{"formula": "thortveitite-type cobalt pyrophosphate (110) surface", "case": "slab thickness = 5.0 Å", "xc": "HSE12", "highest spin moment of any atom [μ_B]": 2.702}
{"formula": "SrCoTeO5", "sg": "C2/c", "case": "(010) surface, 9.4 Å film", "xc": "r2SCAN meta-GGA", "highest spin moment of any atom [μ_B]": 2.532}
{"formula": "trigonal Fe₂Te", "sg": "P3̄m1", "case": "isolated sheet, 1-layer", "xc": "HSE12s", "highest spin moment of any atom [μ_B]": 3.255}
{"formula": "monoclinic Ag₂Cr₂MnS₆ (010) surface", "sg": "C2/m", "case": "slab thickness = 10.2 Å", "xc": "DFT (PBEsol)", "highest spin moment of any atom [μ_B]": 3.009}
{"formula": "TiSi2-type Al₂Ru", "case": "Ca at the Ru position, on 1 of 8 sublattice sites", "xc": "WC", "highest spin moment of any atom [μ_B]": 0.000}
{"formula": "hexagonal CoCu₂Ni (112̄0) surface", "sg": "P6̄m2", "case": "slab thickness = 3.7 Å", "xc": "HISS", "remark": "doubtful: the cells may be in different spin or electronic states, so their differences needn't come from the stated change", "highest spin moment of any atom [μ_B]": 1.995}
{"formula": "monoclinic sodium hexafluorovanadate(III)", "sg": "P2₁/c", "xc": "LDA+U", "highest spin moment of any atom [μ_B]": 1.826}
{"formula": "scheelite-type calcium molybdate", "case": "vanadium at the Ca position, on 1 of 8 sublattice sites", "xc": "r2SCAN meta-GGA", "remark": "doubtful: two programs disagree under PBEsol", "highest spin moment of any atom [μ_B]": 2.251}
{"formula": "orthorhombic Cl₃CrCs₂I₃In", "sg": "Fmm2", "xc": "TPSS", "highest spin moment of any atom [μ_B]": 2.982}
{"formula": "trigonal Ba₃MnO₉Sb₂", "sg": "P3̄m1", "case": "Mo at the Sb position, on 1 of 4 sublattice sites", "xc": "HSE06 hybrid DFT", "remark": "doubtful", "highest spin moment of any atom [μ_B]": 4.538}
{"formula": "rhombohedral F₆NiSn", "sg": "R3̄", "xc": "DFT (PBEsol)", "highest spin moment of any atom [μ_B]": 1.689}
{"formula": "triclinic Ag₃Cl₁₇Cr₃Rb₆Se", "sg": "P1", "xc": "r²SCAN+rVV10", "remark": "doubtful", "highest spin moment of any atom [μ_B]": 2.845}
{"formula": "Mn2ZrWO8", "sg": "Cmmm", "case": "(010) surface, 3.5 Å film", "xc": "HSE06 hybrid DFT", "remark": "not the ground state", "highest spin moment of any atom [μ_B]": 3.494}
{"formula": "Mn3Al9Si", "sg": "P63/mmc", "xc": "DFT-LDA", "remark": "doubtful: the moment doesn't fit the electron count, so bands are partly filled on this k-mesh", "highest spin moment of any atom [μ_B]": 0.885}
{"formula": "cubic CaCrH₆Na", "sg": "F4̄3m", "xc": "DFT (PBEsol)", "highest spin moment of any atom [μ_B]": 2.111}
{"formula": "tetragonal O₄SbV", "sg": "I4₁md", "xc": "r2SCAN meta-GGA", "highest spin moment of any atom [μ_B]": 1.621}
{"formula": "barium vanadium sulfide", "case": "(110) surface slab, roughly 11 Å in thickness, outermost S sites occupied by O", "xc": "HSE06 hybrid DFT", "highest spin moment of any atom [μ_B]": 1.022}
{"formula": "La4MnOS6", "sg": "P63mc", "xc": "r2SCAN meta-GGA", "remark": "not the ground state", "highest spin moment of any atom [μ_B]": 4.398}
{"formula": "rhombohedral CsNdS₂", "sg": "R3̄m", "xc": "r²SCAN+SOC", "highest spin moment of any atom [μ_B]": 2.674, "maximum on-site orbital magnetic moment (absolute value) [μ_B]": 0.577}
{"formula": "FeCo6Pd", "sg": "P3m1", "case": "(11-20) surface, 5.0 Å film", "xc": "HSE12", "highest spin moment of any atom [μ_B]": 3.269}
{"formula": "triclinic Br₄Cl₂HOs", "sg": "P1̄", "xc": "HSE06+D3", "highest spin moment of any atom [μ_B]": 2.047, "ΔH_mix relative to OsHBr₆ (C2/m) and OsHCl₆ (C2/m) [meV atom⁻¹]": 1.428}
{"formula": "AgC2N3", "sg": "Pnma", "case": "Mo substituting for Ag, 1 in 8", "xc": "r2SCAN meta-GGA", "remark": "doubtful: differences from other cells or methods may come from unequal k-meshes, smearings or other settings", "highest spin moment of any atom [μ_B]": 2.483}
{"formula": "cubic Ba₂InO₆Os", "sg": "Fm3̄m", "xc": "r²SCAN+D3(BJ)", "remark": "not the ground state", "highest spin moment of any atom [μ_B]": 1.595}
{"formula": "K6Fe2O5", "sg": "Cm", "xc": "DFT (PBEsol)", "highest spin moment of any atom [μ_B]": 2.978}